rMS-RPBEl predicts that tetragonal ordered MgS$_{0.4}$Te$_{0.6}$ [No. 119] has a formation energy of -1.09 eV/atom.

r2SCAN meta-GGA gives cubic Sc$_4$P$_3$Se [No. 221] a formation energy of -1.78 eV/atom.

r2SCAN meta-GGA gives Pt4Rh6LiAu [I4/mmm] a formation energy of -0.03 eV/atom.

DFT-LDA gives tetragonal Al$_2$CuZr [No. 123] a formation energy of -0.45 eV/atom.

r2SCAN meta-GGA gives tetragonal ZnNa$_2$SiSe$_4$ [No. 121] a formation energy of -0.94 eV/atom.

PET-OMAD-S (machine-learned potential) gives BaSbAuTe3 [P21/m] a formation energy of -0.60 eV/atom.

MS-PBEl predicts that CaLa2VO6 [R-3] (remark: doubtful: it includes the strain energy of another functional's geometry) has a formation energy of -3.04 eV/atom.

LAK gives Li3IrO4 [Cmmm] (remark: not the ground state; doubtful: it includes the strain energy of another functional's geometry) a formation energy of -1.75 eV/atom.

HSE06 hybrid DFT predicts that tetragonal VCu$_2$KO$_4$ [No. 121] has a formation energy of -1.59 eV/atom.

HSE06 hybrid DFT gives hexagonal Al$_6$TiLu [No. 187] a formation energy of -0.34 eV/atom.

rev-vdW-DF2 gives monoclinic Pb$_3$SSe$_2$ [No. 15] (remark: doubtful: it includes the strain energy of another functional's geometry) a formation energy of -0.60 eV/atom.

DFT (PBEsol) gives MnP-type PdGe [Pnma] a formation energy of -0.51 eV/atom.